First-principles data

We ran r2SCAN+rVV10 on Mg4Sr3Ge4 (space group Immm) and found that its formation energy per atom is -0.59 eV atom⁻¹. We ran DFT-r2SCAN on Nb3GaC (space group Cmcm) and found that its formation energy per atom is -0.58 eV atom⁻¹. When Sc2Cu2In (space group P4/mbm) is calculated with DFT-r2SCAN, the formation energy per atom is -0.42 eV atom⁻¹. We ran r2SCAN+rVV10 on InRb2Te2 (space group P21/c) and found that its formation energy per atom is -0.95 eV atom⁻¹. We ran r2SCAN+rVV10 on BiAgP2Se6 (space group R-3) and found that its formation energy per atom is -0.24 eV atom⁻¹. We ran r2SCAN+rVV10 on ZrCa4N4 (space group P-1) and found that its formation energy per atom is -1.37 eV atom⁻¹. When Tb5SbTe5 (space group C2/m) is calculated with r2SCAN+rVV10, the formation energy per atom is -1.64 eV atom⁻¹. We ran DFT-r2SCAN on hexagonal InFeO3 (space group P63/mmc) and found that its formation energy per atom is -1.76 eV atom⁻¹.